{"formula": "trigonal Ba1 Co1 O8 Si2 Sr2", "sg": "P-3m1", "xc": "CAM-B3LYP", "remark": "doubtful: the result may have an error that comes from the set-up or the analysis", "bulk elastic modulus [GPa]": 114}
{"formula": "CsScCdF6", "sg": "P312", "xc": "PET-MAD-S 1.6 (machine-learned potential)", "bulk elastic modulus [GPa]": 31}
{"formula": "LiCu2Si", "sg": "Fm-3m", "case": "at 20 GPa", "xc": "PBEsol", "bulk elastic modulus [GPa]": 205}
{"formula": "tetragonal Ca1 Pd2 Zr1", "sg": "P4/mmm", "xc": "PBEsol", "bulk elastic modulus [GPa]": 85}
{"formula": "rhombohedral Ir3 P4 Rh1 S4", "sg": "R3", "xc": "PBEsol", "bulk elastic modulus [GPa]": 206}
{"formula": "Ta5Pb", "sg": "Cmmm", "xc": "PET-OMAD-S (machine-learned potential)", "bulk elastic modulus [GPa]": 176}
{"formula": "monoclinic Ag2 Al2 Se3 Te1", "sg": "Pm", "xc": "PBEsol", "bulk elastic modulus [GPa]": 49}
{"formula": "monoclinic C4 Ta1 Ti2 W1", "sg": "P2/m", "xc": "PET-OMat-S (machine-learned potential)", "bulk elastic modulus [GPa]": 285}
{"formula": "orthorhombic Ge2 Nb1 O6 Sc1", "sg": "Amm2", "xc": "PBEsol", "bulk elastic modulus [GPa]": 95}
{"formula": "tetragonal As2 Ca4 Cs4 P1 Sb1", "sg": "I4mm", "xc": "PBEsol", "bulk elastic modulus [GPa]": 21}
{"formula": "Cd3Hg3Se2Te3S", "sg": "Cm", "xc": "PBEsol", "bulk elastic modulus [GPa]": 46}
{"formula": "trigonal As1 Be1 H1 Mg1", "sg": "P3m1", "xc": "PBEsol", "bulk elastic modulus [GPa]": 70}